DFT results

Task: estimate the PBEsol (partly with r2SCAN force constants) + T-matrix and Boltzmann transport result for a vacancy on the O sublattice of beta-Ga2O3 (space group C2/m) (threefold (two tetrahedral Ga neighbors) O site, neutral, 1e20 defects/cm³, averaged over directions) (remark: the same calculation in r2SCAN missed its lab check; a lower structure may have been missed; this charge state may not be the stable one).
Answer: κ_L at 200 K 23.9 W m⁻¹ K⁻¹, κ_L at 400 K 11.2 W m⁻¹ K⁻¹ and κ_L at 600 K 7.43 W m⁻¹ K⁻¹